First-principles data

r2SCAN run on vacancy on the Si site near the interface of SiO2 on the polar faces of 4H-polytype SiC, model 3, z = 3.2 Å on the 4H-SiC side of interface 1 (Si-face (0001) 4H-SiC against SiO2), bonded to 4 C atoms (remark: one site in one model; shallow levels aren't counted; the defect moves or rebonds away from this site) finished: trap charge state in equilibrium with EF at Ev of 4H-SiC = 2 e, defect charge state with the Fermi level at the conduction band edge of 4H-SiC = -3 e